Compound	Symmetry	System	Functional	Remark	Result
Zr2CaSrO6	Imm2, no. 44	P = 5 GPa	DFT (LDA)	-	lowest optical phonon at the zone centre (negative if imaginary) -58.59 cm⁻¹; mean electronic relative permittivity 4.673; long-wavelength refractive index (mean over directions) 2.162
ω-Ta	-	-	rVV10	-	lowest optical phonon at the zone centre (negative if imaginary) -102.6 cm⁻¹
MoTe2	-	atomically thin sheet, strained -1% along both in-plane axes	DFT-PBEsol	-	lowest optical phonon at the zone centre (negative if imaginary) 118.3 cm⁻¹
SnSi3C2Ge2	Cm, no. 8	-	GFN1-xTB (tight binding)	-	lowest optical phonon at the zone centre (negative if imaginary) 73.73 cm⁻¹
Ga2SeS	P-6m2, no. 187	-	rev-vdW-DF2	-	lowest optical phonon at the zone centre (negative if imaginary) 18.62 cm⁻¹
SiGe	R-3m, no. 166	uniaxial strain ε = +1% along [11-20]	PET-MAD-S 1.6 (machine-learned potential)	-	lowest optical phonon at the zone centre (negative if imaginary) 90.91 cm⁻¹
WAsBr	-	atomically thin sheet, strained +0.5% along both in-plane axes	DFT-PBEsol	-	lowest optical phonon at the zone centre (negative if imaginary) 141.6 cm⁻¹
RuPt5Co2Si8	Cm, no. 8	-	MACE-MPA-0 (machine-learned potential)	-	lowest optical phonon at the zone centre (negative if imaginary) 57.00 cm⁻¹
S	P3121, no. 152	-	DFT-PBEsol	doubtful	lowest optical phonon at the zone centre (negative if imaginary) 109.6 cm⁻¹
orthorhombic ZnSb	Pbca, no. 61	uniaxial strain ε = +1% along [100]	DFT-r2SCAN	-	lowest optical phonon at the zone centre (negative if imaginary) 41.84 cm⁻¹
Ge7C	R3	-	DFT (LDA)	-	lowest optical phonon at the zone centre (negative if imaginary) 84.54 cm⁻¹
Ge2Si	I-4m2, no. 119	+1% (110) biaxial strain	GFN1-xTB (tight binding)	-	lowest optical phonon at the zone centre (negative if imaginary) 69.52 cm⁻¹